Computed values

| Crystal | System | Theory | Remark | Shortest bond from adsorbate Cl to surface Ga [Å] | Shortest bond from adsorbate Si to surface F [Å] | Largest change in Si-Cl bond length on adsorption [Å] | Largest change in Si-H bond length on adsorption [Å] |
|---|---|---|---|---|---|---|---|
| SiH2Cl2 on the fluorinated β-Ga2O3(010) surface carrying 2.9 terminal and 8.7 bridging F atoms per nm² | molecularly adsorbed at 0.73 per nm² | r²SCAN+rVV10 | the surface is metastable, as it has a lower form; at best metastable, as a reacted form is lower in r2SCAN+rVV10 | 2.46 | 1.83 | 0.142 | 0.008 |